Calculations on the aqueous cleavage of the Si-H bond of Si(SiH3)(PH2)(OH)-H (a cluster model of silicon with phosphorus) by F⁻ (extra explicit waters: 3, etchant: 1 M, mechanism: associative) with LC-ωPBE-D3(BJ)/SMD//B3LYP-D4 (remark: this method missed its lab check; the change with temperature is unreliable; rough, as its top isn't a saddle) yield a log10 of the pseudo-first-order Eyring rate constant per bond in s⁻¹ at 80 °C and 1 mol/L etchant of -3.0.

With r2SCAN-D4/SMD//B3LYP-D4, we obtain for NH₃ attack on a Si(OSiH₃)F₂-OSiH₃ cluster representing SiO₂ with Si–O bond rupture in aqueous medium (extra explicit waters: 3, etchant: 1 M, mechanism: associative) (remark: this method missed its lab check; the change with temperature is unreliable) a log10 of the pseudo-first-order Eyring rate constant per bond in s⁻¹ at 80 °C and 1 mol/L etchant of 2.9.

With PBE0-D3(BJ)/SMD//B3LYP-D4, we obtain for Si–Si bond scission by aqueous HF₂⁻ in SiH(GeH₃)(SiH₃)-SiH₃ (SiGe cluster model) (extra explicit waters: 3, etchant: 1 M, mechanism: associative) (remark: this method missed its lab check; the change with temperature is unreliable) a log10 of the pseudo-first-order Eyring rate constant per bond in s⁻¹ at 80 °C and 1 mol/L etchant of -7.8.

Calculations on the aqueous cleavage of the Si-O bond of Si(OSi(OH)3)2F-OSi(OH)3 (a cluster model of SiO2) by HF (extra explicit waters: 3, etchant: 1 M, mechanism: associative) with LC-ωPBE-D3(BJ)/SMD//B3LYP-D4 (remark: this method missed its lab check; the change with temperature is unreliable) yield a log10 of the pseudo-first-order Eyring rate constant per bond in s⁻¹ at 80 °C and 1 mol/L etchant of 3.0.